the gas-phase abstraction SiBr4 + H → SiBr3 + HBr
functional: transition-state theory with Eckart tunneling on PW6B95-D3(BJ)//ωB97X-D3(BJ)
log10 k at 100 °C (high-pressure limit, k in cm³ molecule⁻¹ s⁻¹): -14.7
log10 k at 200 °C (high-pressure limit, k in cm³ molecule⁻¹ s⁻¹): -13.6
log10 k at 300 °C (high-pressure limit, k in cm³ molecule⁻¹ s⁻¹): -13.0
log10 k at 400 °C (high-pressure limit, k in cm³ molecule⁻¹ s⁻¹): -12.5

gas-phase oxygen transfer Ru(PhEt) + N2O → RuO(PhEt) + N2, PhEt: ethylbenzene
functional: transition-state theory with Eckart tunneling on PBE0-D3(BJ)//ωB97X-D3(BJ) (ωB97X-V for some structures)
remark: the same calculation in ωB97M-V missed its lab check on rates; a lower saddle may exist; needs a change of spin, so may be far slower; overstated, as the saddle lies below the reactants
log10(k∞/cm³ molecule⁻¹ s⁻¹) at 100 °C on the triplet surface: -11.4
log10(k∞/cm³ molecule⁻¹ s⁻¹) at 200 °C on the triplet surface: -12.0
log10(k∞/cm³ molecule⁻¹ s⁻¹) at 300 °C on the triplet surface: -12.4
log10(k∞/cm³ molecule⁻¹ s⁻¹) at 400 °C on the triplet surface: -12.6

the gas-phase silylation ScCp2Cl + SiH4 → Sc(SiH3)Cp2 + HCl
functional: transition-state theory with Eckart tunneling on ωB97M-V//ωB97X-D3(BJ)
remark: not checked against measurements
log10 k at 100 °C (high-pressure limit, k in cm³ molecule⁻¹ s⁻¹): -36.9
log10 k at 200 °C (high-pressure limit, k in cm³ molecule⁻¹ s⁻¹): -31.5
log10 k at 300 °C (high-pressure limit, k in cm³ molecule⁻¹ s⁻¹): -28.1
log10 k at 400 °C (high-pressure limit, k in cm³ molecule⁻¹ s⁻¹): -25.8

gas-phase ligand exchange between MoOF₄ and SiH(CH₃)₃ to form MoH(O)F₃ and SiF(CH₃)₃
functional: transition-state theory with Eckart tunneling on PW6B95-D3(BJ)//ωB97X-D3(BJ)
remark: not checked against measurements; part of the path wasn't followed, so the barrier may be higher
log10 k at 100 °C (high-pressure limit, k in cm³ molecule⁻¹ s⁻¹): -22.6
log10 k at 200 °C (high-pressure limit, k in cm³ molecule⁻¹ s⁻¹): -20.9
log10 k at 300 °C (high-pressure limit, k in cm³ molecule⁻¹ s⁻¹): -19.8
log10 k at 400 °C (high-pressure limit, k in cm³ molecule⁻¹ s⁻¹): -19.1